| Compound | Space group | Functional | ρλ figure of merit for basal-plane transport [10⁻¹⁶ Ω m²] | ρλ figure of merit for c-axis transport [10⁻¹⁶ Ω m²] | ν (Hill average) | Polycrystalline P-wave velocity [km s⁻¹] | Polycrystalline transverse sound velocity [km s⁻¹] | Debye temperature from elastic wave velocities [K] |
|---|---|---|---|---|---|---|---|---|
| TiNb2CN2 | I4mm | DFT (PBEsol) | 5.386 | 22.82 | 0.252 | 8.727 | 5.028 | 763.1 |